Computed values

With r²SCAN, we obtain for vanadium phosphide (P-6m2, #187) (remark: doubtful: the average over energy may be far from the value at the Fermi level itself, and can even change the other way) a DOS within ~0.4 eV of E$_F$ of 0.450 states/eV per atom.

Calculations on MoPtO$_4$ (I4$_1$md, #109) (cell parameters taken from MnPtO$_4$) with r²SCAN yield a DOS within ~0.4 eV of E$_F$ of 0.509 states/eV per atom.

With r²SCAN, we obtain for Ta$_2$NbV$_3$Mn$_6$ (Cmmm, #65) a DOS within ~0.4 eV of E$_F$ of 0.355 states/eV per atom.

Calculations on LaRhGe3 (Fmm2) with r²SCAN yield a DOS within ~0.4 eV of E$_F$ of 0.308 states/eV per atom.

With LAK, we obtain for MgYPdSi$_2$ (F222, #22) a DOS within ~0.4 eV of E$_F$ of 0.220 states/eV per atom.

With HSE06, we obtain for HfNbVN3 (P312) a DOS within ~0.4 eV of E$_F$ of 0.219 states/eV per atom, a DOS spin polarization near E$_F$ of -67.70 % and a max. atomic spin moment m$_s$ of 1.821 μ_B.

With HSE06, we obtain for Y$_6$Zn$_3$AlGa$_2$ (Immm, #71) (uniaxially strained by +2.4% along [001]) a DOS within ~0.4 eV of E$_F$ of 0.479 states/eV per atom, a strain-induced change in total energy of 4.665 meV/atom and a uniaxial stress (tension positive) of 2.693 GPa.

Calculations on Co$_2$AlSi$_3$ (Pn-3m, #224) with LDA yield a DOS within ~0.4 eV of E$_F$ of 0.506 states/eV per atom and an E$_{mix}$ (ref. CoSi$_2$ and CoAl$_2$, both Fm-3m) of -22.11 meV/atom.

With TM, we obtain for InScTe (P4/nmm, #129) a DOS within ~0.4 eV of E$_F$ of 0.744 states/eV per atom.

With LDA, we obtain for cobalt(II) oxide (Cmc2$_1$, #36) a DOS within ~0.4 eV of E$_F$ of 1.063 states/eV per atom and a max. atomic spin moment m$_s$ of 1.709 μ_B. When CoO (NaCl type) is measured, the ordered moment is 3.8 μB (for Co, low temperature, type 2 structure, moment 11.5 deg from [001], neutron diffraction).

Calculations on PdTe5 (P-1) with BEEF-vdW yield a DOS within ~0.4 eV of E$_F$ of 0.502 states/eV per atom.

With r2SCAN+D3(BJ)-ATM+SOC, we obtain for TaS2 (Cm) a DOS within ~0.4 eV of E$_F$ of 0.589 states/eV per atom.

With r2SCAN+D3(BJ)-ATM, we obtain for TaPt$_2$Se$_2$S$_3$Te (Cm, #8) a DOS within ~0.4 eV of E$_F$ of 0.249 states/eV per atom and an E$_{mix}$ (ref. TaPt$_2$Se$_5$Te and TaPt$_2$S$_5$Te, both Cm) of -29.67 meV/atom.

Calculations on CoNiGaHg (Pmmm, #47) with rev-vdW-DF2 yield a DOS within ~0.4 eV of E$_F$ of 0.740 states/eV per atom.

With HSE06, we obtain for Cs$_4$Bi$_3$SbN$_4$ (Cm, #8) (remark: doubtful: it relaxed to a cell whose proportions differ from the given one's by over 8%) a DOS within ~0.4 eV of E$_F$ of 0.574 states/eV per atom and an E$_{mix}$ (ref. CsBiN and CsSbN, both C2/m) of -0.332 meV/atom.

With BEEF-vdW, we obtain for PtSSe (P3m1) (at 6 GPa) a DOS within ~0.4 eV of E$_F$ of 0.254 states/eV per atom.